First-principles data

With r²SCAN, we obtain for an interstitial O atom (O_i) in AlRu (Pm-3m) (ground-state configuration, O adjacent to 2 Al and 4 Ru, O2 gas as the O reservoir) (remark: not checked against measurements) a solution energy without ZPE correction of -0.99 eV and an E_sol (with ZPE) of -0.95 eV.

With RPBE//rev-vdW-DF2, we obtain for HBr* + * → Br* + H* on Al-terminated Al3Ti(110), with * a surface site (remark: not checked against measurements) an energy change of the surface reaction, each species adsorbed on its own of -1.21 eV.

Calculations on the complex formed by a vacant Ga site and a B substitutional on Ga (Va_Ga–B_Ga) in wurtzite GaN (total spin moment of 1 μB in the +2 charge state and 0 μB in the +1 charge state, with a metastable structure in the +1 charge state) with HISS (remark: the same atoms are lower as another defect; the spin is unsure; may be a broken-symmetry spin state) yield a configuration coordinate displacement ΔQ for the +2/+1 transition of 1.97 amu^½ Å and a largest atom displacement on changing charge state, +2/+1 of 0.17 Å.

Calculations on the reaction Hf* + pyridine(g) → Hf(py)* (py = pyridine) at a top Hf atom (originally bonded to 6 F) on amorphous HfF4 (1.39 nm² cell) with RPBE//r²SCAN+rVV10 (remark: not checked against measurements; one site of one small amorphous model) yield a reaction energy of the ligand's uptake of -0.75 eV.

With r²SCAN, we obtain for an O atom (bonded to 2 In and 1 Ga; 3.60 Å from the defect) at an O vacancy holding one H (charge -1; as H on metal; the missing O was bonded to 1 In, 1 Ga and 2 Zn; nearest metals Zn at 1.6 Å, In at 2.0 Å, In at 2.2 Å, Zn at 2.3 Å and Ga at 3.0 Å) in amorphous In-Ga-Zn-O (In:Ga:Zn = 4:2:3) (remark: not checked against measurements; a learned potential made the glass; it may ionize in a larger cell; metals trap two of the electrons, and in HSE06 such forms are almost never as stable as charge +1; without the cell's charged background, about 0.2 eV higher per unit of positive charge; with the core hole its sign may differ) an initial-state O 1s core-level binding energy shift relative to the O average in the defect-free film of 0.36 eV and an initial-state oxygen 1s core-electron binding energy minus that of the same atom without the defect of -0.04 eV.

With r²SCAN-D4/SMD//B3LYP-D4, we obtain for the aqueous cleavage of the Si-Si bond of Si(OSiH3)(SiH3)2-SiH3 (a cluster model of silicon under its native oxide) by water (extra explicit H2O: 3, medium: pure water, mechanism: associative) (remark: this method missed its lab check; in ωB97M-V/SMD it lies below a neighboring minimum, so is no barrier from that side) a Gibbs free energy change at 25 °C from the separated reactants to the third transition state (3 H transfers) of 81.5 kJ mol⁻¹.

With ωB97M-V/SMD//B3LYP-D4, we obtain for hydrolysis of the Si–O bond in the SiO2 cluster model Si(OH)3-OSi(OH)3 by H2O in aqueous solution (extra explicit H2O: 3, medium: pure water, mechanism: associative) (remark: this method missed its lab check) a free energy of the pre-reaction complex with respect to the isolated reactants at 25 °C of 0.1 kJ mol⁻¹, a free energy of the adduct intermediate relative to the isolated reactants at 25 °C of 82.0 kJ mol⁻¹ and a Gibbs free energy change from the separated reactants to the product complex at 25 °C of 14.9 kJ mol⁻¹.

Calculations on CH3CH2CH2CH2 on Rh(211) with rev-vdW-DF2 yield a sum of net atomic Bader charges over the adsorbate of -0.15 e, an adsorption-induced work function shift Δφ for a surface area of 1.07 nm² per adsorbate of -0.40 eV and a wavenumber of the stiffest harmonic adsorbate mode of 3002 cm⁻¹.

Calculations on surface-bound NH2 on the Al-terminated (001) plane of theta-phase CuAl2 (1.46 nm² surface supercell) with optB88-vdW//rev-vdW-DF2 (remark: not checked against measurements) yield an average formation energy per adsorbed species at 0.7 per square nanometre, relative to NH3 and H2 in the gas phase of -1.30 eV, an average formation energy per adsorbed species at 2.7 per square nanometre, relative to NH3 and H2 in the gas phase of -1.21 eV and an average formation energy per adsorbed species at 5.5 per square nanometre, relative to NH3 and H2 in the gas phase of -1.10 eV.

With HSE06, we obtain for near-interface oxygen vacancy in a-ZrO2/a-Al2O3 (1.9 Å into the amorphous Al2O3 from interface 1, total charge +1, reaction: H in the O vacancy → the vacancy + H on a nearby anion) (remark: one path at one site in one model; the reactants have a lower arrangement; not checked against measurements) an E_TS − E_IS of 2.13 eV.

Calculations on a Mo substitutional on Sn (Mo_Sn) in tetragonal rutile SnO2 (in the q = +2 charge state) with r²SCAN yield a Mo displacement from the ideal lattice site of 0.00 Å.

With r²SCAN+rVV10, we obtain for Zn-for-W substitution in a freestanding 2H-phase WSe2 monolayer (remark: such values missed their lab check) a charge-state transition level (+/0) referenced to the VBM of 0.01 eV, a donor ionization energy (+/0) of 1.69 eV, an ε(+1/0) − E_vac of -5.33 eV, an acceptor ionization energy (0/−) of 0.81 eV, a charge-state transition level (0/−) under the CBM of 0.89 eV and an ε(0/-1) − E_vac of -4.53 eV.